First-principles data

Crystal & Case & Theory & Remark & Mean Zr polar displacement ⟨u$_{a}$⟩ [angstrom] & Mean Zr polar displacement ⟨u$_{b}$⟩ [angstrom] & Polar displacement parallel to c averaged over zirconium sites [angstrom] \\
\hline
perovskite SrZrO3 with 1 Zn for Zr and 2 La for Sr in 8 formula units & lowest arrangement found, stress-free, space group P1, pseudocubic axes a ≤ b ≤ c & DFT (PBEsol) & not checked against measurements; includes local shifts around the defects & 0.003 & 0.011 & 0.012 \\